r2SCAN meta-GGA gives Na_Al in cubic aluminium in Fm-3m a magnetic moment of Na of 0 μB, a relaxation volume of 9.5 Å³ and a shortest Na-Al distance of 2.89 Å.